Calculated properties

Compound, Symmetry, Case, Method, Result
GaAl4As5, Imm2, (010) surface, r2SCAN, surface energy 0.78 J/m2
Ag7ZnCr8Zr8S32, Fmm2, -, HSE06, calculated bandgap energy 0.00 eV